First-principles data

r2SCAN on HSE06 geometries run on bixbyite indium oxide, (Zr_In + Oᵢ) complex, charge 0, spin 1/2, on the In site with 6 O at a mean 2.19 Å, about C1 symmetry, nucleus: In with 6 O at 2.10 to 2.23 Å, 2.1 Å from the atom with the most spin (remark: this charge is never the stable one) finished: NQCC of ¹¹⁵In = 179 MHz, atomic spin population (Voronoi partitioning) = -0.005 electrons
r2SCAN on HSE06 geometries run on InGaZnO4 (space group P2/m), Re on Ga's site, Ga and Zn ordered in rows, charge +2, spin 1, about Cs symmetry, nucleus: In with 6 O at 2.13 to 2.25 Å, 3.69 Å from the atom with the most spin, mean of 2 alike (remark: the sign means little, as η is near 1) finished: NQCC of ¹¹⁵In = 149 MHz